DFT results

compound, space group, system, method, remark, result
tetragonal tin(II) fluoride, -, "(001) face, 12.4 Å film", rSCAN, -, ionization energy 5.98 eV
rhombohedral Si5C3Ge2, R3m, -, PBEsol, -, D(E) averaged from about 0.4 eV below to about 0.4 eV above E_F 0.239 states/eV per atom
monoclinic BiSbSe2Te, C2/m, "two-dimensional structure, 1 layer", PBEsol+D3, -, effective mass of electrons 0.10 m0
orthorhombic ordered Ge0.5Si0.5O2, Cmmm, "(010) face, 6.1 Å film", HSE06@PBE, -, ionization energy 9.34 eV
HfSSe, P3m1, "sheet, 1 layer", MACE-MPA-0+D3(BJ) (machine-learned potential), -, energy of cleavage 0.43 J/m²
hexagonal TaMoS2Te2, P-6m2, "As(S) defect, 1 in 8", PBE+D3(BJ), -, D(E) averaged from about 0.4 eV below to about 0.4 eV above E_F 0.506 states/eV per atom
Th2AlH4, I4/mcm, -, PBEsol, -, D(E) averaged from about 0.4 eV below to about 0.4 eV above E_F 0.300 states/eV per atom
2H-lead diiodide, P-3m1, "two-dimensional structure, 2 layers", LDA, -, ionization energy 6.50 eV
monoclinic thorium sulfide ThS3, P2_1/m, -, mBJ, doubtful, hole effective mass (harmonic mean over directions) 1.804 m0
Bi2Te2Se, R-3m, "sheet, 3 layers", PBE+D3(BJ), -, ionization energy 5.02 eV
TaNbCo4, F-43m, "neutral Ta vacancy, 24-atom cell", PBE, -, D(E) averaged from about 0.4 eV below to about 0.4 eV above E_F 1.392 states/eV per atom; spin polarization around the Fermi energy -0.34 %; net spin magnetisation per cell 0.104 μB; maximum site-projected spin moment 0.017 μB
Cs2TeI6, Fm-3m, "(111) surface, 6.7 Å film", PBE0@PBE, -, ionization energy 6.56 eV
LiPt, P-6m2, "(11-20) surface, 6.9 Å film", PBE, -, D(E) averaged from about 0.2 eV below to about 0.2 eV above E_F 0.506 states/eV per atom
monoclinic ordered TiSi0.5Ge1.5, C2, "(100) face, 4.3 Å film", PBEsol, doubtful: it includes the strain energy of another functional's geometry, surface formation energy 1.42 J/m²
L12 Co3Pt, -, "(111) face, 8.3 Å film", MEAM (force field), -, surface formation energy 1.98 J/m²
orthorhombic ordered AlP0.6As0.4, Imm2, -, vdW-DF-cx, doubtful: it includes the strain energy of another functional's geometry, ΔH_f -0.54 eV atom⁻¹
trigonal Fe-Co compound FeCo2, P-3m1, "(0001) face, 18.5 Å film", optB88-vdW, -, work function 5.22 eV
1T-titanium diselenide, P-3m1, "Sn(Ti) defect, 1 in 9", rev-vdW-DF2, -, D(E) averaged from about 0.4 eV below to about 0.4 eV above E_F 0.401 states/eV per atom
triclinic sodium lithium nickel oxide Na2LiNi3O6, P-1, -, PBE, -, D(E) averaged from about 0.4 eV below to about 0.4 eV above E_F 0.325 states/eV per atom; spin polarization around the Fermi energy 81.85 %; maximum site-projected spin moment 0.779 μB
hexagonal Rh-Co compound RhCo, P-6m2, "Ni(Co) defect, 1 in 18", r2SCAN, -, D(E) averaged from about 0.4 eV below to about 0.4 eV above E_F 0.825 states/eV per atom; spin polarization around the Fermi energy -41.74 %; net spin magnetisation per cell 47.96 μB; maximum site-projected spin moment 2.172 μB
triclinic ordered Mg0.25Zn0.75SiN2, P1, -, HSE06, -, computed bandgap 4.72 eV
rhombohedral aluminum indium sulfide AlInS3, R3c, -, WC, -, effective mass of electrons 0.13 m0
CdO, -, "(110) film, about 9 Å thick, with Cu for the outermost Cd", PBEsol, -, work function 5.70 eV
alpha-titanium(III) chloride, R-3, "two-dimensional structure, 2 layers", PBE, -, work function 5.21 eV